Compound, Symmetry, Method, Remark, Result
C₅H₅ON₃, P1̄, r2SCAN+rVV10, -, elastic constant (C44) 5.8 GPa; elastic constant (C55) 24.1 GPa; elastic constant (C66) 10.2 GPa; elastic constant (C14) -0.1 GPa; elastic constant (C15) -18.0 GPa; elastic constant (C16) 1.8 GPa
AgAsSe₃F₆, C2/m, r2SCAN+rVV10, elastically unstable, elastic constant (C46) 3.2 GPa
Ba₆AsP₂, C2/m, r2SCAN+rVV10, -, elastic constant (C46) 4.3 GPa
SnSrBa₂O, Imma, r2SCAN+rVV10, -, elastic constant (C11) 76.2 GPa; elastic constant (C12) 27.1 GPa; elastic constant (C13) 31.6 GPa; elastic constant (C22) 75.8 GPa; elastic constant (C23) 27.9 GPa; elastic constant (C33) 73.4 GPa
Ba4CoNbO8, Cmmm, r2SCAN+U, -, elastic constant (C11) 177 GPa; elastic constant (C12) 73.4 GPa; elastic constant (C13) 43.7 GPa; elastic constant (C22) 184 GPa; elastic constant (C23) 68.9 GPa; elastic constant (C33) 180 GPa
Li₂C₂N₈·2H₂O, P1̄, r2SCAN+rVV10, -, elastic constant (C24) 0.2 GPa; elastic constant (C25) -9.1 GPa; elastic constant (C26) 5.5 GPa; elastic constant (C34) 5.0 GPa; elastic constant (C35) -22.2 GPa; elastic constant (C36) 0.3 GPa
WTa₄GeB₂, I4/mcm, r2SCAN meta-GGA, -, elastic constant (C11) 509 GPa; elastic constant (C12) 141 GPa; elastic constant (C13) 164 GPa; elastic constant (C33) 438 GPa; elastic constant (C44) 207 GPa; elastic constant (C66) 161 GPa
C7H8N2O3S, P-1, r2SCAN+rVV10, -, elastic constant (C45) -0.3 GPa; elastic constant (C46) 3.9 GPa; elastic constant (C56) -1.0 GPa
NiTaO4, P2/c, r2SCAN+U, -, elastic constant (C44) 75.0 GPa; elastic constant (C55) 103 GPa; elastic constant (C66) 69.7 GPa; elastic constant (C15) 2.5 GPa; elastic constant (C25) -25.9 GPa; elastic constant (C35) -20.3 GPa
Mg₅Ca₆Sr, Cmmm, r2SCAN meta-GGA, -, elastic constant (C44) 24.6 GPa; elastic constant (C55) 23.7 GPa; elastic constant (C66) 7.0 GPa
C₁₀H₇F₂N₃O, P1̄, r2SCAN+rVV10, -, elastic constant (C11) 19.3 GPa; elastic constant (C12) 11.6 GPa; elastic constant (C13) 13.4 GPa; elastic constant (C22) 34.1 GPa; elastic constant (C23) 10.1 GPa; elastic constant (C33) 16.0 GPa
GaCo₂La₅, I4/mcm, r2SCAN meta-GGA, -, elastic constant (C11) 51.7 GPa; elastic constant (C12) 36.8 GPa; elastic constant (C13) 34.9 GPa; elastic constant (C33) 58.9 GPa; elastic constant (C44) 11.5 GPa; elastic constant (C66) 13.1 GPa
Ni₄CeB, P6/mmm, r2SCAN meta-GGA, -, elastic constant (C11) 271 GPa; elastic constant (C12) 105 GPa; elastic constant (C13) 120 GPa; elastic constant (C33) 290 GPa; elastic constant (C44) 72.1 GPa
Al₄NiMg, Pmma, r2SCAN meta-GGA, -, elastic constant (C44) 52.6 GPa; elastic constant (C55) 58.1 GPa; elastic constant (C66) 77.7 GPa
Pd₅Fe, R32, r2SCAN meta-GGA, -, elastic constant (C11) 263 GPa; elastic constant (C12) 162 GPa; elastic constant (C13) 131 GPa; elastic constant (C33) 294 GPa; elastic constant (C44) 44.3 GPa; elastic constant (C14) -3.2 GPa
Sr₂SiS₄, P2₁/m, r2SCAN meta-GGA, -, elastic constant (C44) 18.7 GPa; elastic constant (C55) 27.9 GPa; elastic constant (C66) 10.4 GPa; elastic constant (C15) -16.1 GPa; elastic constant (C25) 1.3 GPa; elastic constant (C35) 1.4 GPa